A15 V3Ge (Pm-3n), Re substituting for V, 1 in 24 by HSE06 -> density of states within about 0.4 eV of the Fermi energy 0.783 states/eV per atom